At the r²SCAN on r²SCAN+rVV10 geometries level, 2H-WSe2 (P63/mmc) doped on the Se site to P/(P + Se) = 6.25% (2.0×10²¹ cm⁻³) (bulk layered crystal, periodic array of neutral dopants, at the undoped r2SCAN+rVV10 lattice, no spin-orbit coupling) (remark: the same calculation in HSE06 missed its lab check) shows a m_opt (pristine host, rigid-band model, equal hole density) of 0.904 m_0 and an unscreened plasmon energy of the undoped host at matched hole density in the rigid-band approximation (RBA) of 1.75 eV.

According to LAK on r²SCAN geometries, 1.5×10²¹ cm⁻³ B-doped Si3Ge (P-4m2 host, Ge-site dopant fraction 12.5%) (ordered alloy, periodic array of neutral dopants, at the undoped r2SCAN lattice, no spin-orbit coupling) (remark: the same calculation in HSE06 missed its lab check) has a m_opt (pristine host, rigid-band model, equal hole density) of 0.389 m_0 and an unscreened plasmon energy of the undoped host at matched hole density in the rigid-band approximation (RBA) of 2.31 eV.

According to HSE06 on r²SCAN geometries, 3C-SiC (F-43m) containing 3.0×10²¹ cm⁻³ of substitutional P_Si (6.25% of the Si sublattice) (periodic array of neutral dopants, at the undoped r2SCAN lattice, no spin-orbit coupling) (remark: this method missed its lab check) has a m*_e,opt of the undoped host in the RBA at matched carrier density of 0.402 m_0 and an unscreened plasma energy of the undoped host in the rigid-band approximation at the same electron concentration of 3.22 eV.

According to TASK on r²SCAN+rVV10 geometries, 2H-WSe2 (P63/mmc) doped on the W site to Nb/(Nb + W) = 12.5% (2.0×10²¹ cm⁻³) (bulk layered crystal, periodic array of neutral dopants, at the undoped r2SCAN+rVV10 lattice, no spin-orbit coupling) (remark: the same calculation in HSE06 missed its lab check) has a m_opt (pristine host, rigid-band model, equal hole density) of 0.867 m_0 and an unscreened plasmon energy of the undoped host at matched hole density in the rigid-band approximation (RBA) of 1.79 eV.